First-principles data

* TaPtS2Se2 (space group P2/m, #10): r²SCAN+D3(BJ) E_f -0.65 eV atom⁻¹
* Ga3Se4 (gallium selenide) (space group R-3m, #166): r²SCAN-L (remark: doubtful: it includes the strain energy of another functional's geometry) E_f -0.49 eV atom⁻¹
* Pd4Ni intermetallic (space group R-3m, #166), ferromagnetic (0001) sheets with alternating magnetization: DFT-PBEsol volume 13.8 Å^3/atom
* BaAgIn6 (space group P4/mmm): DFT-PBEsol bulk elastic modulus 46 GPa